Simulation summary

## the reaction CH2CNCH* → CH2CN* + CH* on Co/Si-terminated CoSi2(110)
optB88-vdW//rev-vdW-DF2 results
remark: the same calculation in rev-vdW-DF2 missed its lab check
activation energy from the adsorbed reactant: 1.05 eV

## GaAs (F-43m) with Sc on 6.25% of the Ga sites (1.4×10²¹ cm⁻³), periodic array of neutral dopants, at the undoped r2SCAN lattice, no spin-orbit coupling
TASK on r²SCAN geometries results
remark: the same calculation in HSE06 missed its lab check
computed energy gap change due to doping, between the band edges of host character: 0.298 eV

## gaseous SeCl4, name: selenium tetrachloride
binary-encounter-Bethe (BEB) theory on G0W0 levels//ωB97X-D3(BJ) results
remark: not checked against measurements
total electron ionization cross section at 12 eV: 0.507 Å²
total electron ionization cross section at 15 eV: 2.83 Å²
total electron ionization cross section at 20 eV: 7.19 Å²
total electron ionization cross section at 30 eV: 12.9 Å²
total electron ionization cross section at 50 eV: 17.3 Å²
total electron ionization cross section at 70 eV: 17.8 Å²

## a-InZnO (In:Zn = 1:5), Zn atom (bonded to 4 O; 3.86 Å from the defect) at interstitial H (charge -1; as a hydroxyl; nearest metals Zn at 2.4 Å, Zn at 2.5 Å, Zn at 2.7 Å, Zn at 2.8 Å and In at 2.8 Å)
r2SCAN results
remark: not checked against measurements; a learned potential made the glass; it may ionize in a larger cell; metals trap two of the electrons, and in HSE06 such forms are almost never as stable as charge +1; includes a lasting rearrangement of the glass; without the cell's charged background, about 0.2 eV higher per unit of positive charge; with the core hole its sign may differ
initial-state Zn 1s core-level binding energy shift relative to the Zn average in the defect-free film: 0.26 eV
initial-state ΔBE(Zn 1s) vs. the same atom without the defect: 0.07 eV

## θ-aluminum oxide [C2/m], Mg-Ga pair (Mg_{Al}–Ga_{Al}), charge +1, spin 1, on the Al site with 4 O at a mean 1.77 Å and the Al site with 6 O at a mean 1.93 Å, about C1 symmetry
r²SCAN on HSE06 geometries results
spin population summed over all Al atoms: -0.04 electrons
spin population summed over all Ga atoms: 0.00 electrons
spin population summed over all Mg atoms: -0.01 electrons
spin population summed over all O atoms: 2.05 electrons

## α-cristobalite SiO2(101) with 4.9 single silanols per nm², etch step (*O)3Si(NH2) + HCl(g) → (*O)2SiCl(NH2) + *OH (HCl breaking the Si-O back bond), 1.63 nm² cell
transition-state theory on HSE06-D3(BJ)//r²SCAN+rVV10 with a ωB97M-V cluster correction results
remark: r2SCAN+rVV10 missed its lab check on barriers; a higher saddle may lie on the way
log10 of the rate of passage through the TS in s⁻¹ per free site from the gas-phase reactant at 1 Torr and 25 °C: -19.2
log10 of the rate of passage through the TS in s⁻¹ per free site from the gas-phase reactant at 1 Torr and 250 °C: -10.1
log10 of the rate of passage through the TS in s⁻¹ per free site from the gas-phase reactant at 1 Torr and 600 °C: -5.2

## AlSb [F-43m], Pd on Al's site
HSE06 results
q_max (stable charge states): 1 e

## cubic RuTi [Pm-3m], Mg incorporated on the Ti sublattice (Mg_{Ti})
optB86b-vdW on r²SCAN geometries results
remark: not checked against measurements; may not be converged with the cell's size
Mg impurity formation energy, referenced to bulk Mg and bulk Ti: 0.89 eV